{"formula": "HfMnSiH", "sg": "P4/nmm", "case": "spins: c", "xc": "r2SCAN with spin-orbit coupling", "r2SCAN distance in energy of the closest Weyl or Dirac crossing from the Fermi level [eV]": 0.56, "Δk of the Weyl points nearest EF (r²SCAN) [Å⁻¹]": 0.316}